DFT results

α-quartz SiO<sub>2</sub> in P3<sub>2</sub>21, N–F complex (N<sub>O</sub>–F<sub>i</sub>), μ<sub>tot</sub>(q = -1) = 1 μB, μ<sub>tot</sub>(q = -2) = 0 μB by HSE (remark: it has rearranged away from the named sites; the pair isn't bound at some charges; one vibration describes it poorly; such values missed their lab check) → mean number of phonons emitted (Huang–Rhys factor) on relaxing in charge state -1 from the charge -2 geometry 52, effective phonon energy ħΩ in charge state -1, along the -1/-2 configuration coordinate 26 meV, mean number of phonons emitted (Huang–Rhys factor) on relaxing in charge state -2 from the charge -1 geometry 72, effective phonon energy ħΩ in charge state -2, along the -1/-2 configuration coordinate 30 meV, emission linewidth at 0 K for electron capture by the -1 charge state 0.50 eV, FWHM at 0 K of the luminescence from hole capture by a centre of charge -2 0.48 eV